{"compound": "one Cu adatom on Cu(100) with substitutional Sn at x = 0.25 in the first atomic layer", "method": "r²SCAN+rVV10", "remark": "the added element's arrangement is assumed", "adatom–Cu bond length (shortest) at the lowest-barrier diffusion transition state [Å]": 2.23, "elevation above the unadsorbed surface's outermost atom at the activated state of the easiest hop [Å]": 1.42, "Bader charge in the transition state (TS) of the easiest hop [e]": 0.03, "abs(μ_spin) on the adatom (Hirshfeld, easiest-hop saddle) [μB]": 0.00}